First-principles data

- triclinic TaV3Mo6 (P-1, no. 2): DFT-r2SCAN V–Mo nearest-neighbor distance 2.58 Å, nearest-neighbour spacing d(V–V) 2.63 Å, nearest-neighbour spacing d(Mo–Mo) 2.64 Å, Ta–V nearest-neighbor distance 2.71 Å
- EuFe2Si2 (I4/mmm): DFT-r2SCAN Eu-site V_zz -5.94 ×10²¹ V/m², Eu-site field-gradient asymmetry parameter 0.05, magnitude of C_Q(Eu) 130 MHz, max. NQR freq. (Eu) 38.9 MHz, Fe-site V_zz -1.45 ×10²¹ V/m², Fe-site field-gradient asymmetry parameter 0.12